Simulation summary

| compound | space group | case | method | remark | average volume per atom [Å^3/atom] |
|---|---|---|---|---|---|
| monoclinic Mo$_{2}$YLaN$_{6}$ | Pm | -2.4% [001] uniaxial strain | MACE-MPA-0+D3(BJ) (machine-learned potential) | - | 15 |
| tetragonal NiPtFe | I4mm | ε$_{biax}$ = +0.8% in the (110) plane | r2SCAN | - | 13 |
| tetragonal Cu$_{3}$WTi$_{4}$ | P4/mmm | - | PET-OMat-S (machine-learned potential) | - | 15 |
| orthorhombic ordered K$_{0.5}$Na$_{2.5}$H$_{2}$F | Cmmm | - | MS0 | - | 15 |
| ZrAl3-type InPd$_{3}$ | - | - | PET-MAD-S 1.6 (machine-learned potential) | - | 16 |
| rhombohedral ordered Cd$_{0.25}$Zn$_{0.75}$O | R-3m | - | r2SCAN | - | 10 |
| rhombohedral ordered In$_{0.6}$Al$_{0.4}$P$_{0.4}$Sb$_{0.6}$ | R3m | - | r2SCAN | - | 29 |
| tetragonal PbAgSeF | P4/nmm | - | N12 | - | 20 |
| rhombohedral TiPbSc$_{2}$O$_{6}$ | R3 | ε$_{biax}$ = +1.2% in the (0001) plane | r2SCAN | - | 13 |
| hexagonal ZnCsP | P6$_{3}$/mmc | - | PET-OMat-S+D3(BJ) (machine-learned potential) | - | 28 |
| hexagonal AlS (aluminum monosulfide) | P6$_{3}$/mmc | - | rVV10 | - | 22 |
| triclinic PoSe$_{2}$ | P-1 | - | HSE06+D3(BJ) | - | 27 |
| LuMgNO | P4/mmm | - | r2SCAN | - | 12 |
| Hg2MnZnS2Se2 | P1 | +3% biaxial strain in the (001) plane | r2SCAN | - | 26 |
| tetragonal Co$_{2}$WVSb$_{2}$ | P-4m2 | - | TM | - | 16 |
| monoclinic Ca$_{4}$H$_{6}$BrCl | C2/m | - | PBEsol | doubtful: it relaxed to a cell whose proportions differ from the given one's by over 8% | 14 |